PBEsol+DMFT gives Ta2Ti3N5 (space group P-6m2) (on the lattice of Ta2W3N5) a largest screened d-shell local moment in the paramagnetic phase of 0.246 μB, a largest instantaneous d-electron local moment of 1.441 μB and an effective mass enhancement of 1.256. PBEsol+DMFT predicts that V5Si (space group Cmmm) has a largest screened d-shell local moment in the paramagnetic phase of 0.347 μB, a largest instantaneous d-electron local moment of 1.895 μB and an effective mass enhancement of 1.304. PBEsol+DMFT predicts that HfTiGe2O8 (space group I-4) has a largest screened d-shell local moment in the paramagnetic phase of 0.000 μB and a largest instantaneous d-electron local moment of 1.149 μB. PBEsol+DMFT predicts that Ru6ZnSi (space group P4/mmm) has a largest screened d-shell local moment in the paramagnetic phase of 0.248 μB, a largest instantaneous d-electron local moment of 1.556 μB and an effective mass enhancement of 1.246. PBEsol+DMFT gives ErFe2Si2 (space group I4/mmm) a largest screened d-shell local moment in the paramagnetic phase of 0.397 μB, a largest instantaneous d-electron local moment of 1.720 μB and an effective mass enhancement of 1.457. PBEsol+DMFT gives Sc4HfTiIn6 (space group I4/mmm) a largest screened d-shell local moment in the paramagnetic phase of 0.495 μB, a largest instantaneous d-electron local moment of 1.683 μB and an effective mass enhancement of 1.081. PBEsol+DMFT gives NbMnAl2 (space group Imm2) a largest screened d-shell local moment in the paramagnetic phase of 0.081 μB and a largest instantaneous d-electron local moment of 1.964 μB. PBEsol+DMFT predicts that TlFeS2 (space group C2/m) (remark: not the ground state) has a largest screened d-shell local moment in the paramagnetic phase of 0.680 μB, a largest instantaneous d-electron local moment of 1.948 μB and an effective mass enhancement of 1.642. PBEsol+DMFT gives TiPt2S3Se3 (space group P3m1) a largest screened d-shell local moment in the paramagnetic phase of 0.016 μB and a largest instantaneous d-electron local moment of 1.445 μB. PBEsol+DMFT gives BiRhCl6 (space group C2) a largest screened d-shell local moment in the paramagnetic phase of 0.033 μB and a largest instantaneous d-electron local moment of 1.087 μB. PBEsol+DMFT predicts that MgVO3 (space group Cmcm) (+0.8% biaxial strain in the (100) plane) has a largest screened d-shell local moment in the paramagnetic phase of 1.012 μB and a largest instantaneous d-electron local moment of 1.586 μB. PBEsol+DMFT predicts that CrP (space group I41md) (on the lattice of VP) has a largest screened d-shell local moment in the paramagnetic phase of 0.546 μB, a largest instantaneous d-electron local moment of 1.998 μB and an effective mass enhancement of 1.524. PBEsol+DMFT predicts that Ir2Ni (space group P-3m1) has a largest screened d-shell local moment in the paramagnetic phase of 0.164 μB, a largest instantaneous d-electron local moment of 1.051 μB and an effective mass enhancement of 1.287. PBEsol+DMFT gives FeCo2PdN (space group P4/mmm) a largest screened d-shell local moment in the paramagnetic phase of 2.515 μB and a largest instantaneous d-electron local moment of 2.761 μB. PBEsol+DMFT gives YCoAl2 (space group Cmcm) (+0.5% uniaxial strain along [100]) a largest screened d-shell local moment in the paramagnetic phase of 0.149 μB, a largest instantaneous d-electron local moment of 1.368 μB and an effective mass enhancement of 1.159. PBEsol+DMFT predicts that Ti4AgZn (space group P4/mmm) has a largest screened d-shell local moment in the paramagnetic phase of 0.127 μB, a largest instantaneous d-electron local moment of 1.689 μB and an effective mass enhancement of 1.187.